Task: estimate the r2SCAN+U result for monoclinic F6 Ni1 Sn1 (space group #12).
Answer: fluorine 2p occupation number per atom 5.7 and occupied F 2p band centre relative to the VBM -2.72 eV

Q: What does r2SCAN give for LaHfIr2Al (space group I-4m2)?
A: The iridium 5d occupation number per atom is 8.0, the DOS-weighted average of E − E_F over occupied Ir 5d states is -3.07 eV, the aluminum 3p occupation number per atom is 2.1 and the DOS-weighted average of E − E_F over occupied Al 3p states is -3.43 eV.

Task: estimate the r2SCAN result for Zr-umbite (K₂ZrSi₃O₉·H₂O).
Answer: silicon 3p occupation number per atom 0.9, occupied Si 3p band centre relative to the VBM -3.89 eV, oxygen 2p occupation number per atom 5.1 and occupied O 2p band centre relative to the VBM -2.17 eV

Task: estimate the r2SCAN+rVV10 result for tetragonal Ac5 Na1 S8 (space group #82).
Answer: actinium 6d occupation number per atom 1.8, actinium 5f occupation number per atom 0.5, occupied Ac 5f band centre relative to the VBM -2.53 eV, sulfur 3p occupation number per atom 4.6 and occupied S 3p band centre relative to the VBM -1.55 eV